Calculated properties

compound; method; remark; result
W monomer at an A step (square microfacet) on Pd(111); transition-state theory on RPBE with PBEsol's prefactor; "the same calculation in r2SCAN+rVV10 missed its lab check on barriers; the adatom is metastable, as it's lower once it enters or rearranges the surface; the slab's magnetism may be an artefact"; "edge-diffusion jump rate per path along the base of the step at 25 °C 0.00072 s⁻¹; edge-diffusion jump rate per path along the base of the step at 100 °C 1.0 s⁻¹; edge-diffusion jump rate per path along the base of the step at 250 °C 4000 s⁻¹; edge-diffusion jump rate per path along the base of the step at 400 °C 390000 s⁻¹"
a single Pt adatom at an A step (with a square microfacet) of Zn(0001); transition-state theory on PBEsol; "the same calculation in r2SCAN+rVV10 missed its lab check on barriers; the adatom is metastable, as it's lower once it enters or rearranges the surface; probably depends on the cell's size; the prefactor is assumed, and may be tenfold off"; "edge-diffusion jump rate per path along the base of the step at 25 °C 1.6e+10 s⁻¹; edge-diffusion jump rate per path along the base of the step at 100 °C 6.7e+10 s⁻¹; edge-diffusion jump rate per path along the base of the step at 250 °C 3.7e+11 s⁻¹"
single Ti adatom at a triangular-microfacet step edge (B step) on the (0001) face of Mg; transition-state theory on PBEsol with r2SCAN+rVV10's prefactor; "the same calculation in r2SCAN+rVV10 missed its lab check on barriers; the adatom is metastable, as it's lower once it enters or rearranges the surface; only a scale, as the barrier is under 3 kT"; "edge-diffusion jump rate per path along the base of the step at 250 °C 2.5e+11 s⁻¹; edge-diffusion jump rate per path along the base of the step at 400 °C 4.1e+11 s⁻¹"
single Bi adatom at a close-packed step of Nb(110); transition-state theory on RPBE with PBEsol's prefactor; "the same calculation in r2SCAN+rVV10 missed its lab check on barriers; the slab's magnetism may be an artefact"; "edge-diffusion jump rate per path along the base of the step at 25 °C 88000 s⁻¹; edge-diffusion jump rate per path along the base of the step at 100 °C 2.5e+06 s⁻¹; edge-diffusion jump rate per path along the base of the step at 250 °C 1.1e+08 s⁻¹; edge-diffusion jump rate per path along the base of the step at 400 °C 9.4e+08 s⁻¹"
a single Bi adatom at a close-packed step of Pt(100); transition-state theory on r2SCAN+rVV10; "this method missed its lab check on barriers; the program warned about an electronic state"; "edge-diffusion jump rate per path along the base of the step at 25 °C 3100 s⁻¹; edge-diffusion jump rate per path along the base of the step at 100 °C 180000 s⁻¹; edge-diffusion jump rate per path along the base of the step at 250 °C 1.9e+07 s⁻¹; edge-diffusion jump rate per path along the base of the step at 400 °C 2.6e+08 s⁻¹"
single Rh adatom at a triangular-microfacet step edge (B step) on the (111) face of Ir; transition-state theory on PBEsol with r2SCAN+rVV10's prefactor; the same calculation in r2SCAN+rVV10 missed its lab check on barriers; "edge-diffusion jump rate per path along the base of the step at 25 °C 0.27 s⁻¹; edge-diffusion jump rate per path along the base of the step at 100 °C 93 s⁻¹; edge-diffusion jump rate per path along the base of the step at 250 °C 74000 s⁻¹; edge-diffusion jump rate per path along the base of the step at 400 °C 3e+06 s⁻¹"
single Co adatom at a close-packed step of Mo(110); transition-state theory on PBEsol with r2SCAN+rVV10's prefactor; "the same calculation in r2SCAN+rVV10 missed its lab check on barriers; functionals disagree on its spin"; "edge-diffusion jump rate per path along the base of the step at 25 °C 260 s⁻¹; edge-diffusion jump rate per path along the base of the step at 100 °C 27000 s⁻¹; edge-diffusion jump rate per path along the base of the step at 250 °C 5.2e+06 s⁻¹; edge-diffusion jump rate per path along the base of the step at 400 °C 9.6e+07 s⁻¹"
single Al adatom at a close-packed step of W(110); transition-state theory on PBEsol with r2SCAN+rVV10's prefactor; the same calculation in r2SCAN+rVV10 missed its lab check on barriers; "edge-diffusion jump rate per path along the base of the step at 25 °C 11000 s⁻¹; edge-diffusion jump rate per path along the base of the step at 100 °C 590000 s⁻¹; edge-diffusion jump rate per path along the base of the step at 250 °C 5.7e+07 s⁻¹; edge-diffusion jump rate per path along the base of the step at 400 °C 7.2e+08 s⁻¹"
a single Ru adatom at an A step (with a square microfacet) of Re(0001); transition-state theory on r2SCAN+rVV10; this method missed its lab check on barriers; "edge-diffusion jump rate per path along the base of the step at 25 °C 7.7e-08 s⁻¹; edge-diffusion jump rate per path along the base of the step at 100 °C 0.00078 s⁻¹; edge-diffusion jump rate per path along the base of the step at 250 °C 29 s⁻¹; edge-diffusion jump rate per path along the base of the step at 400 °C 9800 s⁻¹"
single Hf adatom at a close-packed step of Ta(110); transition-state theory on PBEsol; the same calculation in r2SCAN+rVV10 missed its lab check on barriers; "edge-diffusion jump rate per path along the base of the step at 25 °C 950000 s⁻¹; edge-diffusion jump rate per path along the base of the step at 100 °C 1.7e+07 s⁻¹; edge-diffusion jump rate per path along the base of the step at 250 °C 4.6e+08 s⁻¹; edge-diffusion jump rate per path along the base of the step at 400 °C 2.9e+09 s⁻¹"
a single Co adatom at an A step (with a square microfacet) of Au(111); transition-state theory on RPBE with r2SCAN+rVV10's prefactor; the same calculation in r2SCAN+rVV10 missed its lab check on barriers; "edge-diffusion jump rate per path along the base of the step at 25 °C 1000 s⁻¹; edge-diffusion jump rate per path along the base of the step at 100 °C 88000 s⁻¹; edge-diffusion jump rate per path along the base of the step at 250 °C 1.4e+07 s⁻¹; edge-diffusion jump rate per path along the base of the step at 400 °C 2.4e+08 s⁻¹"
a single Ir adatom at a B step (with a triangular microfacet) of Zr(0001); transition-state theory on PBEsol; "the same calculation in r2SCAN+rVV10 missed its lab check on barriers; only a scale, as the barrier is under 3 kT"; "edge-diffusion jump rate per path along the base of the step at 100 °C 1.3e+11 s⁻¹; edge-diffusion jump rate per path along the base of the step at 250 °C 2.7e+11 s⁻¹; edge-diffusion jump rate per path along the base of the step at 400 °C 4.1e+11 s⁻¹"
single Ti adatom at a triangular-microfacet step edge (B step) on the (0001) face of Hf; transition-state theory on PBEsol; "the same calculation in r2SCAN+rVV10 missed its lab check on barriers; functionals disagree on its spin; only a scale, as the barrier is under 3 kT"; "edge-diffusion jump rate per path along the base of the step at 25 °C 9.5e+11 s⁻¹; edge-diffusion jump rate per path along the base of the step at 100 °C 1.1e+12 s⁻¹; edge-diffusion jump rate per path along the base of the step at 250 °C 1.4e+12 s⁻¹; edge-diffusion jump rate per path along the base of the step at 400 °C 1.5e+12 s⁻¹"
a single Zr adatom at an A step (with a square microfacet) of Al(111); transition-state theory on r2SCAN+rVV10; "this method missed its lab check on barriers; the adatom is metastable, as it's lower once it enters or rearranges the surface"; "edge-diffusion jump rate per path along the base of the step at 25 °C 2e+07 s⁻¹; edge-diffusion jump rate per path along the base of the step at 100 °C 2.1e+08 s⁻¹; edge-diffusion jump rate per path along the base of the step at 250 °C 3.2e+09 s⁻¹; edge-diffusion jump rate per path along the base of the step at 400 °C 1.4e+10 s⁻¹"
single Ag adatom at a triangular-microfacet step edge (B step) on the (0001) face of Ru; transition-state theory on RPBE with PBEsol's prefactor; the same calculation in r2SCAN+rVV10 missed its lab check on barriers; "edge-diffusion jump rate per path along the base of the step at 25 °C 6.7e+06 s⁻¹; edge-diffusion jump rate per path along the base of the step at 100 °C 8.1e+07 s⁻¹; edge-diffusion jump rate per path along the base of the step at 250 °C 1.4e+09 s⁻¹; edge-diffusion jump rate per path along the base of the step at 400 °C 6.8e+09 s⁻¹"
Zn monomer at an A step (square microfacet) on Ni(111); transition-state theory on RPBE; the same calculation in r2SCAN+rVV10 missed its lab check on barriers; "edge-diffusion jump rate per path along the base of the step at 25 °C 1.8e+08 s⁻¹; edge-diffusion jump rate per path along the base of the step at 100 °C 1.3e+09 s⁻¹; edge-diffusion jump rate per path along the base of the step at 250 °C 1.2e+10 s⁻¹; edge-diffusion jump rate per path along the base of the step at 400 °C 4.2e+10 s⁻¹"
single Ta adatom at a triangular-microfacet step edge (B step) on the (0001) face of Os; transition-state theory on r2SCAN+rVV10; this method missed its lab check on barriers; "edge-diffusion jump rate per path along the base of the step at 25 °C 0.00020 s⁻¹; edge-diffusion jump rate per path along the base of the step at 100 °C 0.33 s⁻¹; edge-diffusion jump rate per path along the base of the step at 250 °C 1500 s⁻¹; edge-diffusion jump rate per path along the base of the step at 400 °C 160000 s⁻¹"
a single Mg adatom at a B step (with a triangular microfacet) of Rh(111); transition-state theory on RPBE with PBEsol's prefactor; the same calculation in r2SCAN+rVV10 missed its lab check on barriers; "edge-diffusion jump rate per path along the base of the step at 25 °C 1.8e+08 s⁻¹; edge-diffusion jump rate per path along the base of the step at 100 °C 1.2e+09 s⁻¹; edge-diffusion jump rate per path along the base of the step at 250 °C 1.1e+10 s⁻¹; edge-diffusion jump rate per path along the base of the step at 400 °C 3.7e+10 s⁻¹"